Computed values

(11-20) trigonal In$_{2}$AlN$_{3}$ surface (P-3m1), 9.4-Å-thick slab by HSE06 → electron affinity 4.7 eV